PBEsol gives RuCrSb2 (Pmc21) (spins up-up-down-down) (remark: doubtful) a relative energy (ferromagnetic start = 0) of 75.61 meV per Cr atom.

BEEF-vdW predicts that tetragonal CrPd6Zn (No. 123) (↑↑↓ spin order) (remark: doubtful) has a relative energy (ferromagnetic start = 0) of -38.65 meV per Cr atom.

r2SCAN gives monoclinic Pd2CrTe4 (No. 12) (up-up-down-down antiferromagnetic order) (remark: doubtful) a relative energy (ferromagnetic start = 0) of -7.173 meV per Cr atom.

LDA gives monoclinic Cr2ZrTiN4 (No. 12) (↑↑↓ spin order) (remark: doubtful) a relative energy (ferromagnetic start = 0) of 125.6 meV per Cr atom.

LDA gives monoclinic Zr2Ti2CrN5 (No. 8) (spiral magnetic structure, 120° turn angle) (remark: doubtful: it includes the strain energy of another functional's geometry) a relative energy (ferromagnetic start = 0) of 147.4 meV per Cr atom.

PBEsol predicts that CrNi3Al2 (Cmmm) (spins up-up-down) (remark: doubtful) has a relative energy (ferromagnetic start = 0) of 90.89 meV per Cr atom.

LDA gives orthorhombic PdCrO4 (No. 65) (spiral magnetic structure, 120° turn angle) (remark: doubtful: it includes the strain energy of another functional's geometry) a relative energy (ferromagnetic start = 0) of 10.17 meV per Cr atom.

PBEsol+U gives tetragonal CrAlF6 (No. 123) (spiral magnetic structure, 120° turn angle) (remark: doubtful) a relative energy (ferromagnetic start = 0) of -18.34 meV per Cr atom.

r2SCAN predicts that monoclinic CrRh2Se4 (No. 12) (↑↑↓ spin order) (remark: doubtful) has a relative energy (ferromagnetic start = 0) of -19.48 meV per Cr atom.

HSE06 gives rhombohedral RbCrSe2 (No. 166) (AFM ↑↓↑↓) (remark: doubtful: the k-mesh, or the interpolation on it, may be too coarse) a relative energy (ferromagnetic start = 0) of 64.10 meV per Cr atom.

LDA predicts that tetragonal CaCrNiAs2 (No. 119) (spiral magnetic structure, 120° turn angle) (remark: doubtful) has a relative energy (ferromagnetic start = 0) of -1.725 meV per Cr atom.

HSE06 predicts that orthorhombic CrNiSi (No. 62) (up-up-down-down antiferromagnetic order) (remark: doubtful: it includes the strain energy of another functional's geometry) has a relative energy (ferromagnetic start = 0) of 169.1 meV per Cr atom.